DFT results

gaseous Ta(NMe2), name: (dimethylamido)tantalum / PBE0-D3(BJ)//ωB97X-D3(BJ) (remark: not checked against measurements; not a one-electron transition, so may not be a spectrum's first strong band) / vertical ionisation energy (VIE) 6.43 eV
gaseous Cu(acac)2, name: bis(acetylacetonato)copper / B2GP-PLYP-D3(BJ)//ωB97X-D3(BJ) (remark: not checked against measurements) / vertical ionisation energy (VIE) 8.35 eV / vertical electron affinity 0.96 eV / adiabatic electron affinity 1.77 eV / negative-ion vertical detachment energy 3.02 eV
gaseous RuHF, name: fluorohydridoruthenium / r²SCAN-D4//ωB97X-D3(BJ) (remark: not checked against measurements; a ground state's spin is unsure) / vertical ionisation energy (VIE) 9.85 eV / adiabatic ionization energy 8.82 eV / vertical electron affinity 1.71 eV / adiabatic electron affinity 1.78 eV
gaseous Hf(OMe)4(NCMe), name: (acetonitrile)tetramethoxohafnium / ωB97M-V//ωB97X-D3(BJ) (remark: not checked against measurements) / vertical ionisation energy (VIE) 9.03 eV / adiabatic ionization energy 7.90 eV / adiabatic electron affinity 0.26 eV / negative-ion vertical detachment energy 2.19 eV
gaseous GeMeF, name: fluoro(methyl)germanium / B2GP-PLYP-D3(BJ)//ωB97X-D3(BJ) (remark: not checked against measurements) / vertical ionisation energy (VIE) 9.27 eV / adiabatic ionization energy 8.98 eV / vertical electron affinity 0.48 eV / adiabatic electron affinity 0.61 eV / negative-ion vertical detachment energy 0.71 eV
gaseous B(OH)2, name: dihydroxoboron / CCSD(T)//ωB97X-D3(BJ) (remark: not checked against measurements) / vertical ionisation energy (VIE) 8.46 eV / adiabatic ionization energy 6.81 eV / vertical electron affinity 0.36 eV / adiabatic electron affinity 0.56 eV / negative-ion vertical detachment energy 0.85 eV
gaseous Hf(NCO)3, name: tris(isocyanato)hafnium / ωB97M-V//ωB97X-D3(BJ) (remark: not checked against measurements) / vertical ionisation energy (VIE) 7.62 eV / adiabatic ionization energy 7.18 eV / vertical electron affinity 1.36 eV / adiabatic electron affinity 1.44 eV / negative-ion vertical detachment energy 1.63 eV
gaseous AlMe(SiH3), name: methyl(silyl)aluminium / PBE0-D3(BJ)//ωB97X-D3(BJ) (remark: not checked against measurements) / vertical ionisation energy (VIE) 7.10 eV / adiabatic ionization energy 6.27 eV / vertical electron affinity 0.78 eV / adiabatic electron affinity 1.25 eV / negative-ion vertical detachment energy 1.58 eV
gaseous Hf(CH2Ph)Cl3, name: (benzyl)trichlorohafnium / ωB97M-V//ωB97X-D3(BJ) (remark: not checked against measurements) / vertical ionisation energy (VIE) 8.59 eV / IE_ad (rearranged cation structure) 7.60 eV / vertical electron affinity 0.57 eV / adiabatic EA with rearrangement of the anion 1.02 eV / anion vertical detachment energy (after anion rearrangement) 1.66 eV
gaseous GaI2, name: gallium diiodide / CCSD(T)//ωB97X-D3(BJ) (remark: not checked against measurements) / vertical ionisation energy (VIE) 8.10 eV / adiabatic ionization energy 7.33 eV / adiabatic electron affinity 3.19 eV
gaseous SnCl3(NH2), name: amidotrichlorotin / B2GP-PLYP-D3(BJ)//ωB97X-D3(BJ) (remark: not checked against measurements) / vertical ionisation energy (VIE) 10.69 eV / adiabatic ionization energy 9.68 eV / vertical electron affinity 0.72 eV / adiabatic electron affinity 2.02 eV / negative-ion vertical detachment energy 3.52 eV
gaseous TiCl(OEt), name: chloro(ethoxo)titanium / PBE0-D3(BJ)//ωB97X-D3(BJ) (remark: not checked against measurements) / vertical ionisation energy (VIE) 7.32 eV / adiabatic ionization energy 7.03 eV / vertical electron affinity 0.66 eV / adiabatic electron affinity 0.71 eV / negative-ion vertical detachment energy 0.74 eV
gaseous Nb(OEt)4, name: tetraethoxoniobium / r²SCAN-D4//ωB97X-D3(BJ) (remark: not checked against measurements) / vertical ionisation energy (VIE) 5.73 eV / adiabatic ionization energy 4.67 eV / adiabatic electron affinity 0.46 eV / negative-ion vertical detachment energy 0.79 eV
gaseous Pt(CO)2, name: dicarbonylplatinum / PBE0-D3(BJ)//ωB97X-D3(BJ) (remark: not checked against measurements) / vertical ionisation energy (VIE) 8.91 eV / vertical electron affinity 0.87 eV / adiabatic electron affinity 1.06 eV / negative-ion vertical detachment energy 1.17 eV
gaseous Zr(iPr)Cl3, name: trichloro(isopropyl)zirconium / B2GP-PLYP-D3(BJ)//ωB97X-D3(BJ) (remark: not checked against measurements) / vertical ionisation energy (VIE) 9.24 eV / adiabatic ionization energy 8.46 eV / vertical electron affinity 0.51 eV / adiabatic electron affinity 1.09 eV / negative-ion vertical detachment energy 1.65 eV
gaseous AlMe2Br, name: bromodimethylaluminium / CCSD(T)//ωB97X-D3(BJ) / vertical ionisation energy (VIE) 10.11 eV / adiabatic ionization energy 9.49 eV
gaseous Cr(CO)5, name: pentacarbonylchromium / r²SCAN-D4//ωB97X-D3(BJ) / vertical ionisation energy (VIE) 8.49 eV
gaseous SiH2Me, name: dihydrido(methyl)silicon / r²SCAN-D4//ωB97X-D3(BJ) (remark: not checked against measurements) / vertical ionisation energy (VIE) 8.36 eV / adiabatic ionization energy 7.51 eV / vertical electron affinity 0.44 eV / negative-ion vertical detachment energy 1.45 eV
gaseous SiMe(OEt), name: ethoxo(methyl)silicon / r²SCAN-D4//ωB97X-D3(BJ) (remark: not checked against measurements) / vertical ionisation energy (VIE) 8.02 eV / adiabatic ionization energy 7.54 eV
gaseous TaCl5(py), name: pentachloro(pyridine)tantalum / B2GP-PLYP-D3(BJ)//ωB97X-D3(BJ) (remark: not checked against measurements) / vertical ionisation energy (VIE) 10.46 eV / adiabatic ionization energy 9.42 eV / vertical electron affinity 1.79 eV / adiabatic electron affinity 2.08 eV / negative-ion vertical detachment energy 2.30 eV
gaseous W(NtBu)(NMe2), name: (tert-butylimido)(dimethylamido)tungsten / PBE0-D3(BJ)//ωB97X-D3(BJ) (remark: not checked against measurements; a ground state's spin is unsure) / vertical ionisation energy (VIE) 6.84 eV / adiabatic ionization energy 6.16 eV / vertical electron affinity 0.81 eV / adiabatic electron affinity 0.89 eV / negative-ion vertical detachment energy 0.94 eV
gaseous Te(CF3)Cl, name: chloro(trifluoromethyl)tellurium / CCSD(T)//ωB97X-D3(BJ) (remark: not checked against measurements) / vertical ionisation energy (VIE) 9.26 eV / adiabatic ionization energy 9.12 eV / vertical electron affinity 0.92 eV / adiabatic electron affinity 1.99 eV / negative-ion vertical detachment energy 3.54 eV
gaseous MoBr2(CO)2, name: dibromodicarbonylmolybdenum / B2GP-PLYP-D3(BJ)//ωB97X-D3(BJ) (remark: not checked against measurements) / vertical ionisation energy (VIE) 8.39 eV / adiabatic ionization energy 8.19 eV / vertical electron affinity 2.67 eV / adiabatic electron affinity 3.12 eV / negative-ion vertical detachment energy 3.42 eV
gaseous Ti(SMe)4, name: tetrakis(methanethiolato)titanium / r²SCAN-D4//ωB97X-D3(BJ) (remark: not checked against measurements) / vertical ionisation energy (VIE) 8.17 eV / IE_ad (rearranged cation structure) 7.79 eV / vertical electron affinity 1.16 eV / adiabatic electron affinity 1.75 eV / negative-ion vertical detachment energy 2.03 eV